First-principles data

Task: estimate the PET-OMat-S (machine-learned potential) result for Mg5CdTe5Se (space group P31m).
Answer: modulus of rigidity (Hill average) 12.88 GPa, VRH-averaged elastic modulus E 34.56 GPa, stiffness matrix element C11 55.22 GPa, stiffness matrix element C12 30.33 GPa, stiffness matrix element C13 24.07 GPa and stiffness matrix element C33 59.75 GPa

Task: estimate the EAM (force field) result for FeCu4Al5 (space group C2/m) (remark: doubtful: it relaxed to a cell whose proportions differ from the given one's by over 8%).
Answer: modulus of rigidity (Hill average) 10.22 GPa and VRH-averaged elastic modulus E 29.21 GPa

Q: What does MACE-MPA-0 (machine-learned potential) give for Hf3SnGe2Si2O16 (space group P1)?
A: The modulus of rigidity (Hill average) is 13.20 GPa, the VRH-averaged elastic modulus E is 30.21 GPa and the highest zone-center phonon frequency of the computed cell is 973.3 1/cm.

Q: What does GGA-PBE give for Li2BiAsO6 (space group R3)?
A: The modulus of rigidity (Hill average) is 26.17 GPa, the VRH-averaged elastic modulus E is 68.74 GPa, the highest zone-center phonon frequency of the computed cell is 614.4 1/cm and the Poisson's ratio (Hill) is 0.313.

Q: What does DFT-LDA give for YSc2AlN4 (space group R3m)?
A: The modulus of rigidity (Hill average) is 141.7 GPa, the VRH-averaged elastic modulus E is 349.6 GPa, the stiffness matrix element C11 is 409.0 GPa, the stiffness matrix element C12 is 134.1 GPa, the stiffness matrix element C13 is 107.8 GPa and the stiffness matrix element C33 is 451.7 GPa.

Task: estimate the SevenNet-l3i5+D3(BJ) (machine-learned potential) result for In6TeSSe4 (space group Cm).
Answer: modulus of rigidity (Hill average) 11.16 GPa, VRH-averaged elastic modulus E 29.33 GPa and Poisson's ratio (Hill) 0.313

Q: What does SevenNet-0 (machine-learned potential) give for PbSbAsO6 (space group P312)?
A: The modulus of rigidity (Hill average) is 41.42 GPa, the VRH-averaged elastic modulus E is 108.5 GPa, the highest zone-center phonon frequency of the computed cell is 647.8 1/cm, the mixing energy relative to PbSb2O6 and PbAs2O6 in the P-31m structure is 16.85 meV/atom, the Poisson's ratio (Hill) is 0.309 and the polycrystalline longitudinal elastic wave velocity v_l is 4.822 km/s.

Q: What does MACE-MPA-0 (machine-learned potential) give for MnFeTe2 (space group P-3m1)?
A: The modulus of rigidity (Hill average) is 31.12 GPa, the VRH-averaged elastic modulus E is 75.74 GPa, the stiffness matrix element C11 is 84.36 GPa, the stiffness matrix element C12 is 23.16 GPa, the stiffness matrix element C13 is 29.11 GPa and the stiffness matrix element C33 is 70.65 GPa.

Task: estimate the GGA-PBEsol result for ordered Hf0.25Zr0.25Ti0.5O2 (space group Pm).
Answer: modulus of rigidity (Hill average) 23.34 GPa, VRH-averaged elastic modulus E 59.58 GPa, mixing energy relative to ZrTiO4 and HfTiO4 in the Pmc21 structure 0.117 meV/atom, Poisson's ratio (Hill) 0.276, polycrystalline longitudinal elastic wave velocity v_l 4.505 km/s and speed of sound (shear waves, polycrystal) 2.505 km/s

Q: What does SevenNet-l3i5 (machine-learned potential) give for ordered TiNiSi0.5Ge0.5 (space group Pmn21)?
A: The modulus of rigidity (Hill average) is 60.63 GPa, the VRH-averaged elastic modulus E is 161.7 GPa, the highest zone-center phonon frequency of the computed cell is 365.9 1/cm, the mixing energy relative to TiNiGe and TiNiSi in the Pnma structure is 2.645 meV/atom, the Poisson's ratio (Hill) is 0.333 and the polycrystalline longitudinal elastic wave velocity v_l is 6.170 km/s.

Task: estimate the GGA-PBEsol result for ordered PbTe0.75S0.25 (space group Pm-3m).
Answer: modulus of rigidity (Hill average) 27.64 GPa, VRH-averaged elastic modulus E 69.51 GPa, Poisson's ratio (Hill) 0.257, polycrystalline longitudinal elastic wave velocity v_l 3.249 km/s, speed of sound (shear waves, polycrystal) 1.857 km/s and Debye temperature from elastic wave velocities 193.1 K

Q: What does PET-MAD-S 1.6 (machine-learned potential) give for In4BiP3 (space group I4mm)?
A: The modulus of rigidity (Hill average) is 13.73 GPa, the VRH-averaged elastic modulus E is 36.33 GPa and the highest zone-center phonon frequency of the computed cell is 253.0 1/cm.

Q: What does EAM (force field) give for CoCu (space group P-6m2)?
A: The modulus of rigidity (Hill average) is 60.97 GPa, the VRH-averaged elastic modulus E is 159.9 GPa, the stiffness matrix element C11 is 236.2 GPa, the stiffness matrix element C12 is 120.5 GPa, the stiffness matrix element C13 is 71.93 GPa and the stiffness matrix element C33 is 267.9 GPa.

Task: estimate the PET-OMat-S (machine-learned potential) result for K2Bi3Pb (space group R-3m).
Answer: modulus of rigidity (Hill average) 7.16 GPa, VRH-averaged elastic modulus E 19.67 GPa, highest zone-center phonon frequency of the computed cell 94.55 1/cm, Poisson's ratio (Hill) 0.374, polycrystalline longitudinal elastic wave velocity v_l 2.278 km/s and speed of sound (shear waves, polycrystal) 1.023 km/s

Task: estimate the PET-OMAD-S (machine-learned potential) result for face-centered cubic Ag.
Answer: modulus of rigidity (Hill average) 40.62 GPa, VRH-averaged elastic modulus E 108.8 GPa, stiffness matrix element C11 148.2 GPa, stiffness matrix element C12 94.59 GPa, stiffness matrix element C44 53.70 GPa and Poisson's ratio (Hill) 0.339
Measurements on it find a shear modulus of 28 GPa (fcc), a Young's modulus of 78 GPa, a C11 of 120 GPa (fcc, single crystal, 298 K), a C12 of 93.4 GPa (single crystal, 293 K), a C44 of 45.4 GPa (fcc, single crystal, 298 K, adiabatic) and a Poisson's ratio of 0.38 (fcc).

Q: What does MACE-MPA-0 (machine-learned potential) give for ordered Ge1.5SnSi0.5N4 (space group Pm)?
A: The modulus of rigidity (Hill average) is 49.82 GPa, the VRH-averaged elastic modulus E is 132.9 GPa and the highest zone-center phonon frequency of the computed cell is 809.1 1/cm.

Q: What does SevenNet-l3i5 (machine-learned potential) give for Hf2TaC3 (space group P-3m1)?
A: The modulus of rigidity (Hill average) is 168.1 GPa, the VRH-averaged elastic modulus E is 416.6 GPa, the stiffness matrix element C11 is 476.9 GPa, the stiffness matrix element C12 is 147.5 GPa, the stiffness matrix element C13 is 167.5 GPa and the stiffness matrix element C33 is 472.7 GPa.

Task: estimate the PET-MAD-S 1.6 (machine-learned potential) result for W3Mo4 (space group C2/m).
Answer: modulus of rigidity (Hill average) 107.2 GPa and VRH-averaged elastic modulus E 274.6 GPa

Q: What does rVV10 give for GeI2 (space group R-3m)?
A: The modulus of rigidity (Hill average) is 8.83 GPa, the VRH-averaged elastic modulus E is 22.96 GPa, the stiffness matrix element C11 is 38.23 GPa, the stiffness matrix element C12 is 13.43 GPa, the stiffness matrix element C13 is 10.72 GPa and the stiffness matrix element C33 is 28.51 GPa.

Q: What does PET-OMat-S (machine-learned potential) give for LiSrAlIn2P4 (space group P-42m)?
A: The modulus of rigidity (Hill average) is 14.82 GPa, the VRH-averaged elastic modulus E is 40.45 GPa, the highest zone-center phonon frequency of the computed cell is 437.2 1/cm, the Poisson's ratio (Hill) is 0.365, the polycrystalline longitudinal elastic wave velocity v_l is 4.487 km/s and the speed of sound (shear waves, polycrystal) is 2.071 km/s.

Task: estimate the PET-OMat-S (machine-learned potential) result for Fe4CoNi3Al8 (space group Pm-3m).
Answer: modulus of rigidity (Hill average) 107.8 GPa, VRH-averaged elastic modulus E 267.8 GPa, highest zone-center phonon frequency of the computed cell 400.5 1/cm, mixing energy relative to FeNiAl2 and FeCoAl2 in the Fm-3m structure -10.20 meV/atom, Poisson's ratio (Hill) 0.243 and polycrystalline longitudinal elastic wave velocity v_l 7.296 km/s

Task: estimate the PET-OMat-S+D3(BJ) (machine-learned potential) result for ordered Mg0.75Zn0.25Se0.75Te0.25 (space group P1).
Answer: modulus of rigidity (Hill average) 15.35 GPa, VRH-averaged elastic modulus E 41.56 GPa, highest zone-center phonon frequency of the computed cell 318.5 1/cm, mixing energy relative to Zn4Se3Te and Mg4Se3Te in the Cm structure -0.758 meV/atom, Poisson's ratio (Hill) 0.354 and polycrystalline longitudinal elastic wave velocity v_l 4.163 km/s

Task: estimate the MACE-MPA-0 (machine-learned potential) result for ordered Ge0.5SiSn0.5C (space group P3m1).
Answer: modulus of rigidity (Hill average) 46.90 GPa, VRH-averaged elastic modulus E 123.0 GPa, stiffness matrix element C11 153.6 GPa, stiffness matrix element C12 68.65 GPa, stiffness matrix element C13 80.66 GPa and stiffness matrix element C33 236.4 GPa

Task: estimate the GFN1-xTB (tight binding) result for Al5GaAs6 (space group P31m).
Answer: modulus of rigidity (Hill average) 28.59 GPa, VRH-averaged elastic modulus E 74.86 GPa and mixing energy relative to GaAs and AlAs in the P63mc structure -15.99 meV/atom

Task: estimate the SevenNet-l3i5 (machine-learned potential) result for AgPt (space group P4/mmm).
Answer: modulus of rigidity (Hill average) 38.18 GPa, VRH-averaged elastic modulus E 105.8 GPa, Poisson's ratio (Hill) 0.386, polycrystalline longitudinal elastic wave velocity v_l 3.701 km/s, speed of sound (shear waves, polycrystal) 1.597 km/s and Debye temperature from elastic wave velocities 209.7 K

Q: What does GGA-PBE give for ordered Sn0.5Si0.5O2 (space group Cmmm)?
A: The modulus of rigidity (Hill average) is 121.5 GPa and the VRH-averaged elastic modulus E is 308.1 GPa.

Q: What does PET-OMat-S+D3(BJ) (machine-learned potential) give for HfSnS4 (space group Imma)?
A: The modulus of rigidity (Hill average) is 25.99 GPa, the VRH-averaged elastic modulus E is 64.91 GPa and the highest zone-center phonon frequency of the computed cell is 331.4 1/cm.

Q: What does PET-OMAD-S (machine-learned potential) give for In2GaBAl4N8 (space group Cm)?
A: The modulus of rigidity (Hill average) is 92.81 GPa, the VRH-averaged elastic modulus E is 238.1 GPa, the highest zone-center phonon frequency of the computed cell is 809.8 1/cm and the mixing energy relative to InGaAl2N4 and InBAl2N4 in the Pm structure is 18.41 meV/atom.

Q: What does PBE+D3 give for ordered Cs0.25Rb0.75Cl0.5Br0.5 (space group I4/mmm)?
A: The modulus of rigidity (Hill average) is 6.19 GPa, the VRH-averaged elastic modulus E is 15.77 GPa, the highest zone-center phonon frequency of the computed cell is 108.5 1/cm, the mixing energy relative to Cs2ClBr and Rb2ClBr in the P4/mmm structure is 3.620 meV/atom, the Poisson's ratio (Hill) is 0.275 and the polycrystalline longitudinal elastic wave velocity v_l is 2.584 km/s.

Task: estimate the MACE-MPA-0 (machine-learned potential) result for Ge3Si3N8 (space group C2).
Answer: modulus of rigidity (Hill average) 116.8 GPa, VRH-averaged elastic modulus E 295.6 GPa, Poisson's ratio (Hill) 0.266 and Vickers hardness H_V from an empirical formula 17.63 GPa

Task: estimate the MACE-MPA-0 (machine-learned potential) result for Ta3MoGe4Si4 (space group I4mm).
Answer: modulus of rigidity (Hill average) 111.4 GPa, VRH-averaged elastic modulus E 271.1 GPa, stiffness matrix element C11 327.1 GPa, stiffness matrix element C12 48.17 GPa, stiffness matrix element C13 78.01 GPa and stiffness matrix element C33 382.1 GPa

Task: estimate the GGA-PBEsol result for Sc3AlO6 (space group R3).
Answer: modulus of rigidity (Hill average) 92.23 GPa, VRH-averaged elastic modulus E 238.8 GPa, highest zone-center phonon frequency of the computed cell 660.5 1/cm, mixing energy relative to Sc2O3 and Al2O3 in the R-3c structure 34.57 meV/atom, Poisson's ratio (Hill) 0.294 and polycrystalline longitudinal elastic wave velocity v_l 8.890 km/s